* FeSi, (110)-oriented slab, thickness of about 14 Å, with substitution of the outermost Fe by Mn: PBEsol+SOC electronic density of states near the Fermi level (within about 0.2 eV) 0.479 states/eV per atom, maximum local spin moment 1.425 μB, maximum absolute site-resolved orbital moment m$_{orb}$ 0.027 μB
* Ba6PtNi (P-31c), (10-10) surface, 13.2 Å film: N12 electronic density of states near the Fermi level (within about 0.2 eV) 0.832 states/eV per atom
* ZrTiAs$_2$(11$\bar{2}$0) (P$\bar{3}$m1), 3.7 Å thick layer: PBEsol electronic density of states near the Fermi level (within about 0.2 eV) 0.632 states/eV per atom
* Ag3Cu (P4/nmm): mBEEF electronic density of states near the Fermi level (within about 0.2 eV) 0.273 states/eV per atom
* AuCrTe$_2$(11$\bar{2}$0) (R$\bar{3}$m), 3.9 Å thick layer: r2SCAN+rVV10 electronic density of states near the Fermi level (within about 0.2 eV) 0.305 states/eV per atom, spin polarization around the Fermi energy 100 %, maximum local spin moment 3.434 μB
* La3In2Ga (P-3m1), (10-10) surface, 4.7 Å film: TM electronic density of states near the Fermi level (within about 0.2 eV) 1.104 states/eV per atom
* Co$_3$Si(100) (Pmmn), 4.0 Å thick layer: r2SCAN electronic density of states near the Fermi level (within about 0.2 eV) 0.823 states/eV per atom, spin polarization around the Fermi energy -38.69 %, maximum local spin moment 1.911 μB
* Sc$_4$IrCu$_2$Zn(10$\bar{1}$0) (R$\bar{3}$m), 4.0 Å thick layer: N12 electronic density of states near the Fermi level (within about 0.2 eV) 1.069 states/eV per atom